We ran r2SCAN meta-GGA on KCeON (R3m) and found that its average partial charge on potassium by Bader partitioning is 0.79 e, its average partial charge on cerium by Bader partitioning is 2.10 e, its average partial charge on oxygen by Bader partitioning is -1.32 e and its average partial charge on nitrogen by Bader partitioning is -1.57 e.

When orthorhombic CuLaZr (Cmcm) is calculated with r2SCAN meta-GGA, the average partial charge on lanthanum by Bader partitioning is 1.06 e, the average partial charge on zirconium by Bader partitioning is 0.38 e and the average partial charge on copper by Bader partitioning is -1.44 e.

We ran r2SCAN meta-GGA on hexagonal BaGaIr (P6_3/mmc) and found that its average partial charge on barium by Bader partitioning is 1.25 e, its average partial charge on iridium by Bader partitioning is -1.42 e and its average partial charge on gallium by Bader partitioning is 0.17 e.

We ran r2SCAN+rVV10 on monoclinic C10H10N4O (Cc) and found that its average partial charge on carbon by Bader partitioning is 0.24 e, its average partial charge on hydrogen by Bader partitioning is 0.16 e, its average partial charge on oxygen by Bader partitioning is -0.63 e and its average partial charge on nitrogen by Bader partitioning is -0.85 e.

We ran r2SCAN meta-GGA on La3IrPt2Ga3 (P-62m) and found that its average partial charge on lanthanum by Bader partitioning is 1.49 e, its average partial charge on iridium by Bader partitioning is -1.57 e, its average partial charge on platinum by Bader partitioning is -1.53 e and its average partial charge on gallium by Bader partitioning is 0.05 e.

When Y5Pd4Ag (P4/mmm) is calculated with r2SCAN meta-GGA, the average partial charge on yttrium by Bader partitioning is 1.64 e, the average partial charge on palladium by Bader partitioning is -1.69 e and the average partial charge on silver by Bader partitioning is -1.44 e.

When YMgSi (P-62m) is calculated with r2SCAN meta-GGA, the average partial charge on yttrium by Bader partitioning is 1.48 e, the average partial charge on magnesium by Bader partitioning is 1.46 e and the average partial charge on silicon by Bader partitioning is -2.93 e.

We ran r2SCAN+rVV10 on tetragonal Cs4Se4U (I-42m) and found that its average partial charge on cesium by Bader partitioning is 0.78 e, its average partial charge on uranium by Bader partitioning is 1.79 e and its average partial charge on selenium by Bader partitioning is -1.23 e.

We ran r2SCAN+rVV10 on triclinic Hg2NpO4 (P-1) and found that its average partial charge on mercury by Bader partitioning is 0.63 e, its average partial charge on neptunium by Bader partitioning is 2.78 e and its average partial charge on oxygen by Bader partitioning is -1.01 e.

When orthorhombic Al2F2O8P2Sr (P2_12_12_1) is calculated with r2SCAN meta-GGA, the average partial charge on strontium by Bader partitioning is 1.71 e, the average partial charge on aluminum by Bader partitioning is 2.63 e, the average partial charge on phosphorus by Bader partitioning is 3.90 e, the average partial charge on oxygen by Bader partitioning is -1.62 e and the average partial charge on fluorine by Bader partitioning is -0.91 e.

We ran r2SCAN meta-GGA on tetragonal Al4MgSc5 (P4/mmm) and found that its average partial charge on scandium by Bader partitioning is 1.23 e and its average partial charge on aluminum by Bader partitioning is -1.48 e.

We ran r2SCAN meta-GGA on orthorhombic Hf2ScZn2 (Cmcm) and found that its average partial charge on scandium by Bader partitioning is 1.40 e, its average partial charge on hafnium by Bader partitioning is 0.50 e and its average partial charge on zinc by Bader partitioning is -1.20 e.

We ran r2SCAN+rVV10 on triclinic C7H12Li2O11S (P-1) and found that its average partial charge on lithium by Bader partitioning is 0.91 e, its average partial charge on hydrogen by Bader partitioning is 0.54 e, its average partial charge on carbon by Bader partitioning is 0.39 e, its average partial charge on oxygen by Bader partitioning is -1.32 e and its average partial charge on sulfur by Bader partitioning is 3.38 e.

When monoclinic Bi2Ni2ScY (Pm) is calculated with r2SCAN meta-GGA, the average partial charge on yttrium by Bader partitioning is 1.60 e, the average partial charge on scandium by Bader partitioning is 1.53 e, the average partial charge on nickel by Bader partitioning is -0.84 e and the average partial charge on bismuth by Bader partitioning is -0.73 e.

We ran r2SCAN meta-GGA on tetragonal Ba3Cu (P4/mmm) and found that its average partial charge on barium by Bader partitioning is 0.48 e and its average partial charge on copper by Bader partitioning is -1.43 e.

When monoclinic Ag2O7Se2 (P2_1/c) is calculated with r2SCAN meta-GGA, the average partial charge on silver by Bader partitioning is 0.82 e, the average partial charge on selenium by Bader partitioning is 2.90 e and the average partial charge on oxygen by Bader partitioning is -1.06 e.

When tetragonal BaCd2Ge2 (I4/mmm) is calculated with r2SCAN meta-GGA, the average partial charge on barium by Bader partitioning is 1.27 e, the average partial charge on cadmium by Bader partitioning is 0.08 e and the average partial charge on germanium by Bader partitioning is -0.72 e.

When VRuRh6 (P4/mmm) is calculated with r2SCAN meta-GGA, the average partial charge on vanadium by Bader partitioning is 1.28 e, the average partial charge on ruthenium by Bader partitioning is 0.26 e and the average partial charge on rhodium by Bader partitioning is -0.26 e.

When tetragonal In3TlY4 (P4/mmm) is calculated with r2SCAN meta-GGA, the average partial charge on yttrium by Bader partitioning is 1.42 e, the average partial charge on thallium by Bader partitioning is -1.43 e and the average partial charge on indium by Bader partitioning is -1.41 e.

We ran r2SCAN meta-GGA on orthorhombic Ca3Pd4Si4 (Immm) and found that its average partial charge on calcium by Bader partitioning is 1.44 e, its average partial charge on palladium by Bader partitioning is -1.03 e and its average partial charge on silicon by Bader partitioning is -0.04 e.

We ran r2SCAN meta-GGA on monoclinic BaCa4Sr7 (Cm) and found that its average partial charge on barium by Bader partitioning is 0.15 e, its average partial charge on strontium by Bader partitioning is 0.39 e and its average partial charge on calcium by Bader partitioning is -0.72 e.

When monoclinic Cl6In3NaTl2 (C2/m) is calculated with r2SCAN+rVV10, the average partial charge on sodium by Bader partitioning is 0.88 e, the average partial charge on thallium by Bader partitioning is 0.70 e, the average partial charge on indium by Bader partitioning is 0.76 e and the average partial charge on chlorine by Bader partitioning is -0.76 e.

When monoclinic CLa3Se2 (C2/c) is calculated with r2SCAN+rVV10, the average partial charge on lanthanum by Bader partitioning is 1.61 e, the average partial charge on carbon by Bader partitioning is -2.05 e and the average partial charge on selenium by Bader partitioning is -1.39 e.

We ran r2SCAN+rVV10 on orthorhombic GaMnSr2Te5 (Cmc2_1) and found that its average partial charge on strontium by Bader partitioning is 1.48 e, its average partial charge on manganese by Bader partitioning is 0.97 e, its average partial charge on gallium by Bader partitioning is 0.69 e and its average partial charge on tellurium by Bader partitioning is -0.92 e.